DFT results

| crystal | space group | case | theory | remark | result | experimental value |
|---|---|---|---|---|---|---|
| Al5InP6 | #157 | - | PBEsol+D3 | - | formation energy -0.50 eV per atom | - |
| LiNaSe | #216 | (001)-plane biaxial strain: -0.75% | GLLB-SC | - | theoretical minimum direct band gap 5.087 eV | - |
| Al5Cd | #10 | - | LDA (VWN) | doubtful: the k-mesh, or the interpolation on it, may be too coarse | density of electronic states g(E) within roughly 0.2 eV on either side of the Fermi level 0.395 states/eV per atom | - |
| In3AlN3P | Pm | - | vdW-DF2 | doubtful: it includes the strain energy of another functional's geometry | formation energy -0.15 eV per atom | - |
| ordered ScGa0.5Al0.5O3 | #146 | - | DFT-PBE | - | conduction-band effective mass 2.30 m_0 | - |
| NbVO5 | Cm | -2.4% biaxial strain in the (001) plane | PET-MAD-S 1.6 (machine-learned potential) | - | strain energy per atom 13.46 meV/atom; average in-plane stress (σ_xx + σ_yy)/2 (tensile > 0) -6.388 GPa | - |
| MoO3 | - | sheet, -1% biaxial strain in its plane | HSE06@PBE | - | electron affinity χ 6.22 eV | - |
| WC-type vanadium mononitride | - | - | SevenNet-l3i5 (machine-learned potential) | - | frequency of the lowest Γ-point optical mode (negative values denote imaginary frequencies) 457.4 cm⁻¹ | - |
| CsGeI2Br | Pmmm | -1% uniaxial strain along [100] | DFT-PBE | - | atomic volume 40.4 Å3/atom | - |
| NiCo4Ge | #187 | - | DFT (LDA) | - | magnetization M 0.80 μ_B/atom | - |
| Ge2SiN4 | #9 | under 16 GPa pressure | HSE06@PBE | - | theoretical E_g 4.87 eV | - |
| TiHfBiLiO6 | #216 | under 3 GPa pressure | DFT-r2SCAN | - | theoretical minimum direct band gap 1.850 eV | - |
| ReWCr2Zr2 | #12 | - | DFT-PBEsol | - | atomic volume 16.1 Å3/atom | - |
| ordered W0.5Mo0.5S2 | #51 | - | PBE+D3(BJ) | - | conduction-band effective mass 0.60 m_0 | - |
| W4Hf3Si5 | Cm | - | DFT-PBE | - | a-axis length 10.63 Å; b lattice parameter 4.440 Å; unit-cell parameter c 8.532 Å; crystallographic density D_x 11.63 g/cm^3; nearest-neighbor distance averaged over all atoms 2.540 Å; conventional-cell β 90.93 deg | - |
| VZrHfGeO8 | #82 | - | DFT-PBE | - | density of electronic states g(E) within roughly 0.4 eV on either side of the Fermi level 0.159 states/eV per atom; spin polarisation near the Fermi level 98.61 %; maximum local spin moment 1.023 μB | - |
| BaVSe3 | P63/mmc | spins ferromagnetic | DFT (LDA) | doubtful: it includes the strain energy of another functional's geometry | formation energy -1.22 eV per atom | - |
| chalcopyrite zinc germanium diarsenide | - | uniaxially strained by -3% along [001], zero transverse strain | PBE+D3(BJ) | - | strain energy per atom 6.693 meV/atom; longitudinal stress in uniaxial tension (+) or compression (−) -3.179 GPa | - |
| AlInN2 | P4/nmm | on the lattice of ScInN2 | AM05 | - | theoretical E_g 0.54 eV | Al0.5In0.5N (alloy, wurtzite, P63mc): optical gap = 2.56 eV (film, sputtered on sapphire, degenerate n-type 10^20-10^21 cm-3, Burstein-Moss shifted) |
| TiO | P42/mmc | at 10 GPa | DFT (LDA) | - | Fermi velocity averaged over the Fermi surface 2.108 10⁵ m/s | - |
| RuNi2Ge | Fm-3m | - | DFT-PBEsol | doubtful: it includes the strain energy of another functional's geometry | formation energy 0.09 eV per atom | - |
| TiNbN2 | #156 | - | PET-OMat-S (machine-learned potential) | - | formation energy -1.08 eV per atom | - |
| AgCoMn2Sb2 | #160 | uniaxially strained by -3% along [11-20], zero transverse strain | MACE-MPA-0 (machine-learned potential) | - | strain energy per atom 6.813 meV/atom; longitudinal stress in uniaxial tension (+) or compression (−) -3.866 GPa | - |
| GaBO2S | #46 | sheared by +2.4% between the [010] and [001] axes | AM05 | doubtful | harmonic average of the effective mass of holes over crystal directions 3.137 m_0 | - |
| MnSrSbF | #129 | +1.5% (001) biaxial strain, out-of-plane dimension fixed | DFT-PBE | - | theoretical E_g 0.59 eV | - |
| tungsten triselenide | #129 | - | DFT-PBEsol | without LO-TO splitting | maximum zone-center phonon frequency (no LO-TO splitting) 335 cm⁻¹ | - |
| Ni7Ba2F18 | #2 | - | DFT-r2SCAN | - | magnetization M 0.07 μ_B/atom | - |
| ordered K1.5Na0.5TeO3 | #147 | - | MS2 | - | atomic volume 18.5 Å3/atom | - |
| AlTi6SiC4 | #187 | - | DFT-PBE | doubtful: it includes the strain energy of another functional's geometry | formation energy -0.83 eV per atom | - |
| Al3CoIr2 | #12 | +1.2% uniaxial deformation along [010] | DFT-PBEsol | - | magnetization M 0.02 μ_B/atom | - |
| ZnMg5O6 | #157 | (10-10)-plane biaxial strain: +3% | rigid-ion Morse (force field) | - | strain energy per atom 9.144 meV/atom; average in-plane stress (σ_xx + σ_yy)/2 (tensile > 0) 4.376 GPa | - |
| Ag3Na3Tl2Se4 | #8 | in the unit cell of K2Na3Ag3Se4 | DFT-PBE | - | nearest-neighbor distance averaged over all atoms 2.772 Å; average Tl-site bond length (11 nearest neighbors) 3.680 Å | - |